Computed values

α-cristobalite SiO2(101) with a single-silanol density of 4.9 nm⁻², band of the O-H stretch of OH bonded to Si and Y (one mode per cell) at the reacting site before the step Y-O-H* + HfCl4 → Y-O-HfCl3* + HCl (earlier: YCp3 binds at O-H and loses Cp as CpH, then H2O replaces the grafted group's Cp with OH, releasing CpH (twice)), computational cell 1.6 nm² in area / rev-vdW-DF2 (remark: not checked against measurements; one OH had gained or lost an atom beforehand, which the equation doesn't show) / infrared intensity (per cell, field normal to the surface): 26 km/mol